{"formula": "LaPtGa₃", "sg": "Fmm2", "xc": "r2SCAN", "density of states within about 0.4 eV of the Fermi level [states/eV per atom]": 0.425}
{"formula": "Ti₂V₃Pd", "sg": "R3̄m", "case": "using the Ti₂V₃Ni cell parameters", "xc": "HSE12", "calculated band gap [eV]": 0.0}